Simulation summary

[r2SCAN] LaAu₅Ga₂Sn (space group P4/mmm), gallium-site copper, 1 in 8: density of states within about 0.4 eV of the Fermi level = 0.390 states/eV per atom
[HSE12] FeCo₅Pd₂ (space group P3m1), (112̄0)-oriented surface, 5.1 Å film (remark: doubtful: it includes the strain energy of another functional's geometry): surface energy = 1.61 J/m²
[MACE-MPA-0 (machine-learned potential)] BaGa3Al (space group I4mm): bulk modulus = 48 GPa
[r2SCAN+SOC] L12 TiIr3 (space group Pm-3m), Mo substituting for Ti, 1 in 8: density of states within about 0.4 eV of the Fermi level = 0.613 states/eV per atom
[r2SCAN] Y4In5Se3 (space group C2/m): volume = 25.2 Å³ per atom
[PET-MAD-S 1.6 (machine-learned potential)] Ag₂HgSiS₄ (space group Pmn2₁), mercury-site gold, 1 in 4: substitution energy = 0.87 eV
[r2SCAN] Y2PdAuAl4 (space group Amm2): lattice constant a = 6.830 Å, lattice constant b = 4.363 Å, lattice constant c = 10.26 Å
[HSE06] Ti3Ru (space group Cmcm), (010) surface, 4.4 Å film (remark: doubtful: it includes the strain energy of another functional's geometry): surface energy = 2.16 J/m²
[PET-OMAD-S (machine-learned potential)] CdGaSbSe (space group R3m): formation energy = -0.34 eV per atom
[HSE06] ZrFeSb (space group P6₃mc) (remark: doubtful: it includes the strain energy of another functional's geometry): formation energy = -0.43 eV per atom
[PBEsol] La6InPbGe (space group P-6): formation energy = -0.50 eV per atom
[HSE06] Ti3Co2Au3 (space group P-62m) (remark: doubtful: it includes the strain energy of another functional's geometry): formation energy = -0.29 eV per atom